In3GaSe4 (space group R3m), +3% biaxial strain in the (0001) plane by HISS -> theoretical min. direct gap 0.817 eV
AlB2N3 (space group Imm2), +1% biaxial strain in the (010) plane by optB88-vdW -> theoretical min. direct gap 3.588 eV